- Ge3Si11 (space group Cm), neutral Si_Ge center (site 3 of 3), 28-atom host supercell, Si-rich regime: PET-MAD-S 1.6 (machine-learned potential) defect formation energy 0.00 eV
- Al4CaMg (space group F-43m), neutral Al_Mg center, 48-site supercell, all Δμ = 0 relative to the elemental phases: optB88-vdW (remark: doubtful: it includes the strain energy of another functional's geometry) defect formation energy 0.60 eV
- Ca6InO8 (space group Fm-3m), neutral V_O center (5-fold site), 30-site supercell, all Δμ = 0 relative to the elemental phases: SevenNet-l3i5 (machine-learned potential) defect formation energy 1.09 eV
- B2FeMnSc (space group I-4m2), neutral N_i center, 25-site supercell, all Δμ = 0 relative to the elemental phases: PET-OMat-S (machine-learned potential) defect formation energy -0.54 eV
- Co2Fe3Ni3Pd4 (space group Pmm2), neutral Pd_Co center (next to 2 Co, 4 Fe and 6 Pd), 48-site supercell, all Δμ = 0 relative to the elemental phases: MACE-MPA-0 (machine-learned potential) defect formation energy -0.19 eV
- Sc2HfRu3 (space group P4/mmm), neutral Sc vacancy, 24-atom cell, from the pure elements: PET-MAD-S 1.6 (machine-learned potential) defect formation energy 5.08 eV
- BaIrP2Rh (space group I-4m2), neutral V_Ba center, 25-site supercell, all Δμ = 0 relative to the elemental phases: PET-MAD-S 1.6 (machine-learned potential) defect formation energy 2.44 eV
- Al5Fe (space group I4/mcm), neutral Al_Fe center, 24-atom host supercell, Al-rich regime: hybrid DFT (HSE06) (remark: doubtful: it includes the strain energy of another functional's geometry) defect formation energy 0.41 eV
- Al2As6Ga5Sb (space group R3m), neutral V_Ga center (site 4 of 5), 42-site supercell, all Δμ = 0 relative to the elemental phases: r2SCAN+D3(BJ) (remark: doubtful: it includes the strain energy of another functional's geometry) defect formation energy 3.65 eV
- Al2In2N5Sc (space group Cm), neutral V_Al center (site 2 of 2), 30-site supercell, all Δμ = 0 relative to the elemental phases: DFT (r2SCAN) defect formation energy 7.35 eV
- Ga5In2Sb7 (space group R3m), neutral V_Ga center (site 4 of 5), 42-site supercell, all Δμ = 0 relative to the elemental phases: r2SCAN+D3(BJ)-ATM (remark: doubtful: it includes the strain energy of another functional's geometry) defect formation energy 2.55 eV
- Au4GeSb3 (space group Pm-3m), neutral Sb_Ge center, 32-site supercell, all Δμ = 0 relative to the elemental phases: LAK (remark: doubtful: it includes the strain energy of another functional's geometry) defect formation energy -0.26 eV
- AlFe6Ge (space group P-6m2), neutral Ge_Fe center (site 2 of 2), 24-site supercell, all Δμ = 0 relative to the elemental phases: vdW-DF-cx (remark: doubtful: it includes the strain energy of another functional's geometry) defect formation energy 0.61 eV
- AgLa2Ni (space group P21/m), neutral V_Ag center, 32-site supercell, all Δμ = 0 relative to the elemental phases: DFT (r2SCAN) defect formation energy 0.79 eV
- AlGa2N3 (space group P-4m2), neutral V_Ga center (site 1 of 3), 48-site supercell, all Δμ = 0 relative to the elemental phases: r2SCAN+D3(BJ) (remark: doubtful: the cell, or its vacuum, may be too small for this result) defect formation energy 7.37 eV
- Ga4NAs3 (space group Amm2), neutral N vacancy, 32-atom cell, from the pure elements: DFT-PBEsol defect formation energy 1.18 eV
- ZnGaBi (space group F-43m), neutral Zn-on-Bi antisite, 24-atom cell, from the pure elements: PET-MAD-S 1.6 (machine-learned potential) defect formation energy -0.01 eV
- AlSn3Zr5 (space group P63/mcm), neutral V_Zr center (7-fold site), 36-site supercell, all Δμ = 0 relative to the elemental phases: PET-OMAD-S (machine-learned potential) defect formation energy 2.28 eV
- CaAu6Zn6 (space group P6/mmm), neutral H interstitial, 39-atom cell, from the pure elements: DFT (r2SCAN) defect formation energy 0.64 eV
- La3Pt3Ge (space group P-1), neutral La vacancy (7-fold site), 28-atom cell, from the pure elements: hybrid DFT (HSE06) (remark: doubtful: it includes the strain energy of another functional's geometry) defect formation energy 3.30 eV
- monoclinic La2MnNiO6, neutral V_O center (site 1 of 3), 40-site supercell, all Δμ = 0 relative to the elemental phases: hybrid DFT (HSE06) defect formation energy 3.66 eV
- O8Si3Sn (space group C2), neutral V_Si center (site 1 of 2), 24-site supercell, all Δμ = 0 relative to the elemental phases: r2SCAN+rVV10 (remark: doubtful: it includes the strain energy of another functional's geometry) defect formation energy 16.61 eV
- Cd2HgSe4Zn (space group Amm2), neutral V_Cd center, 32-site supercell, all Δμ = 0 relative to the elemental phases: r2SCAN+D4 defect formation energy 3.36 eV
- NbO4V (space group Pmma), neutral Vac_Nb center, 24-site supercell, all Δμ = 0 relative to the elemental phases: mBEEF (remark: doubtful: it includes the strain energy of another functional's geometry) defect formation energy 4.38 eV
- Al6As6GaSb (space group Cm), neutral As_Al center (site 2 of 6), 42-site supercell, all Δμ = 0 relative to the elemental phases: DFT-PBEsol defect formation energy 1.99 eV
- InGa3NAs3 (space group Pm), neutral In vacancy, 32-atom cell, from the pure elements: r2SCAN+rVV10 (remark: doubtful: it includes the strain energy of another functional's geometry) defect formation energy 2.76 eV
- AlGa3La2Rh4 (space group P-4m2), neutral V_Rh center (site 3 of 3), 30-site supercell, all Δμ = 0 relative to the elemental phases: r2SCAN+D3(BJ)-ATM defect formation energy 2.05 eV
- Ni3Pt4 (space group R3), neutral V_Ni center, 28-atom host supercell, Pt-rich regime: DFT (r2SCAN) defect formation energy 0.96 eV
- C3NbTaW2 (space group R3m), neutral V_Ta center, 28-site supercell, all Δμ = 0 relative to the elemental phases: PET-MAD-S 1.6 (machine-learned potential) defect formation energy 3.09 eV
- Au6Ga2Sr (space group C2/m), neutral V_Sr center, 36-site supercell, all Δμ = 0 relative to the elemental phases: PET-OMat-S (machine-learned potential) defect formation energy 3.33 eV
- Al8Mo2Ti (space group Cm), neutral V_Mo center (next to 11 Al and 1 Ti), 33-site supercell, all Δμ = 0 relative to the elemental phases: hybrid DFT (HSE06) (remark: doubtful: it includes the strain energy of another functional's geometry) defect formation energy 2.17 eV
- C5Mo4SiW2 (space group P3m1), neutral W_Mo center (site 4 of 4), 48-site supercell, all Δμ = 0 relative to the elemental phases: DFT-PBEsol defect formation energy -0.05 eV